1. bare Ru(0001) surface, reaction C8H17S* → C8H17* + S* at a full inhibitor layer of 1-octanethiol (bound by OctSH → C8H17S* + ½ H2; 5.7 per nm²), 1.57 nm² cell: transition-state theory on optB88-vdW//r²SCAN+rVV10 (remark: r2SCAN+rVV10 missed its lab check on layers' densities and losses; the products may lie far above their lowest places; with estimated vibrations) log10 of the rate constant of the reverse reaction in s⁻¹ at 250 °C 10.0
2. a-HfO2 with a surface OH coverage of 6.7 per nm², reaction [C4H10O3P]H* + HfI4 → [C4H10O3P]HfI3* + HI at a full inhibitor layer of butylphosphonic acid (bound by BuPO3H2 + OH* → PC4H10O3* + H2O; 3.3 per nm²), 1.19 nm² cell, gas at 10 Pa: transition-state theory on ωB97M-V//r²SCAN+rVV10 (remark: not checked against measurements; from a constrained structure, not a true saddle; one patch of a glass that a learned potential made; the top may be a constrained point on the way into the layer; with estimated vibrations) log10 of the rate constant of the reverse reaction in s⁻¹ at 250 °C 3.3
3. bare TiN(100), reaction LaCp3 → C15H14La* + H* (by C-H scission, on the surface's metal atoms; LaCp3 = tris(cyclopentadienyl)lanthanum) at a full inhibitor layer of aniline (bound by aniline → C6H6N* + ½ H2; 4.5 per nm²), less one molecule per cell,, 1.78 nm² cell, gas at 10 Pa: transition-state theory on rev-vdW-DF2//r²SCAN+rVV10 (remark: not checked against measurements; other bonds change too; with estimated vibrations) log10 of the rate constant of the reverse reaction in s⁻¹ at 250 °C 12.8
4. bare Cu(111) surface, reaction [C2H3O2]* + HfI4 → I* + [C2H3O2]HfI3* at a full inhibitor layer of acetic acid (bound by AcOH → C2H3O2* + ½ H2; 6.7 per nm²), 1.48 nm² cell, gas at 10 Pa: transition-state theory on rev-vdW-DF2//r²SCAN+rVV10 (remark: not checked against measurements; a product has no bond to the surface, and might desorb; from a constrained structure, not a true saddle; the top may be a constrained point on the way into the layer; with estimated vibrations) log10 of the rate constant of the reverse reaction in s⁻¹ at 250 °C -2.7